Calculations on AuPtSr₄ (P4/mmm, tetragonal) with r2SCAN yield a basal-plane ρe-ph at 300 K of 44.65 μΩ·cm, a phonon-induced electrical resistivity in the c direction at 300 K of 41.13 μΩ·cm, an e-ph coupling constant of 0.456 and an electronic mean free path ℓ at 300 K of 7.129 nm. With PBEsol, we obtain for AlCZr₂ (R-3m, rhombohedral) (using the Zr₂GaC cell parameters) a basal-plane ρe-ph at 300 K of 16.55 μΩ·cm, a phonon-induced electrical resistivity in the c direction at 300 K of 65.03 μΩ·cm, an e-ph coupling constant of 0.338 and an electronic mean free path ℓ at 300 K of 8.544 nm.